Q: What does HSE06 give for ordered LaAl0.75Ga0.25O3 (P-1, triclinic) (remark: doubtful: the cell and its end members may not have kept one structure)?
A: The energy of mixing ΔE_mix (reference states: LaGaO3 and LaAlO3, both in space group Pnma) is 4.705 meV atom⁻¹.